* In1 N6 Sc5 (C2/m, No. 12): DFT (PBE) static relative permittivity 49.3
* ordered Na0.25Li0.75F (Pm-3m, No. 221): r2SCAN+D4 static relative permittivity 19.7
* In3 O6 Sc1 (R3, No. 146): DFT (PBE) static relative permittivity 15.4
* vacancy-ordered double perovskite Cs2SnCl6 (Fm-3m): DFT (PBEsol) static relative permittivity 6.1